Simulation summary

| Crystal | System | Theory | Remark | ¹⁷O QCC (C_Q) [MHz] |
|---|---|---|---|---|
| low-density a-InGaZnO₄ (ρ = 4.75 g/cm³) | O atom (bonded to 3 In and 1 Ga at 1.97 to 2.31 Å), pristine structure from quench run 7 | HSE06 on r2SCAN geometries | such values missed their lab check; a learned potential made the glass | 2.24 |